Computed values

Formula & Symmetry & System & Method & Remark & Result \\
\hline
orthorhombic Ga$_{5}$Al$_{2}$As$_{3}$Sb$_{4}$ & #44 & neutral antisite arsenic on the antimony sublattice (As$_\text{Sb}$) (next to 1 Al and 3 Ga), 28-atom host supercell, chemical potentials taken from the elemental phases & DFT (LDA) & doubtful: it includes the strain energy of another functional's geometry & formation energy -0.29 eV \\
anti-CdI2-type dititanium oxide & - & - & DFT (LDA) & - & density of states within about 0.4 eV of the Fermi level 0.436 states/eV per atom \\